Calculated properties

gaseous MnH(CO)3 (name: tricarbonylhydridomanganese) was studied in ωB97X-D3(BJ) (remark: a ground state's spin is unsure), where its Hirshfeld charge on the Mn atom equals 0.09 e, its Hirshfeld charge on the H atom equals -0.10 e, its least positive Hirshfeld charge on one carbonyl ligand equals -0.03 e, its most positive Hirshfeld charge on one carbonyl ligand equals 0.06 e, its Hirshfeld spin population on the Mn atom equals 2.12 and its Hirshfeld spin population on the H atom equals -0.02.

Within ωB97X-D3(BJ), gaseous MnH(CO)3⁺ (sextet, cation of: tricarbonylhydridomanganese) (remark: a ground state's spin is unsure) is found to have a Hirshfeld charge on the Mn atom of 0.41 e, a Hirshfeld charge on the H atom of -0.14 e, a Hirshfeld charge on each carbonyl ligand of 0.24 e, a Hirshfeld spin population on the Mn atom of 4.68, a Hirshfeld spin population on the H atom of 0.06 and a Hirshfeld spin population on each carbonyl ligand of 0.09.

Within ωB97X-D3(BJ), gaseous Mn(CO)5⁺ (singlet, cation of: pentacarbonylmanganese) is found to have a Hirshfeld charge on the Mn atom of 0.16 e, a least positive Hirshfeld charge on one carbonyl ligand of 0.13 e and a most positive Hirshfeld charge on one carbonyl ligand of 0.18 e.

gaseous Mn(CO)5 (name: pentacarbonylmanganese) was studied in ωB97X-D3(BJ), where its Hirshfeld charge on the Mn atom equals -0.04 e, its least positive Hirshfeld charge on one carbonyl ligand equals -0.03 e, its most positive Hirshfeld charge on one carbonyl ligand equals 0.02 e, its Hirshfeld spin population on the Mn atom equals 0.60, its lowest Hirshfeld spin population on one carbonyl ligand equals 0.00 and its highest Hirshfeld spin population on one carbonyl ligand equals 0.10.

Within ωB97X-D3(BJ), gaseous MnI(CO)3⁺ (sextet, cation of: tricarbonyliodomanganese) is found to have a Hirshfeld charge on the Mn atom of 0.37 e, a Hirshfeld charge on the I atom of -0.11 e, a Hirshfeld charge on each carbonyl ligand of 0.25 e, a Hirshfeld spin population on the Mn atom of 4.52, a Hirshfeld spin population on the I atom of 0.24 and a Hirshfeld spin population on each carbonyl ligand of 0.08.